First-principles data

According to PET-OMat-S (machine-learned potential), I_Te in Sc7Te [Cmcm] (on 1 of 4 sublattice sites) has a substitution energy of 1.12 eV. According to r2SCAN+SOC, C_S in TiS [P-6m2] (on 1 of 27 sublattice sites) has a substitution energy of 3.17 eV. At the MACE-MPA-0 (machine-learned potential) level, Pb substituting for Sb (site 3 of 3) in La4Ni3Sb8 [Fmm2] (1 in 16) shows a substitution energy of 1.05 eV. At the PET-OMAD-S+D3(BJ) (machine-learned potential) level, As_Ti in Ti3Al [P6_3/mmc] (on 1 of 18 sublattice sites) shows a substitution energy of -0.99 eV. According to HSE06 hybrid DFT, Ga substituting for Ge (next to 6 Hf and 3 Pd) in HfPdGe [P31m] (1 in 9) has a substitution energy of 0.61 eV. According to N12, Rh_Zn in lithium niobate-type ZnGeO3 (on 1 of 8 sublattice sites) (remark: doubtful: it includes the strain energy of another functional's geometry) has a substitution energy of 3.58 eV. According to SG4, Se substituting for Pb in pyrite-type PbO2 [Pa-3] (1 in 8) has a substitution energy of 1.23 eV. According to r2SCAN meta-GGA, Cl_S in Y4SeS2 [R-3m] (on 1 of 8 sublattice sites) has a substitution energy of 1.76 eV.